First-principles data

Task: estimate the BLYP result for RhCu₃ intermetallic (No. 67) (at a pressure of 4 GPa).
Answer: density of states within about 0.2 eV of the Fermi level 0.745 states/eV per atom

Task: estimate the r2SCAN+D3(BJ) result for Ag₄Cu₃Al intermetallic (No. 25).
Answer: density of states within about 0.2 eV of the Fermi level 0.271 states/eV per atom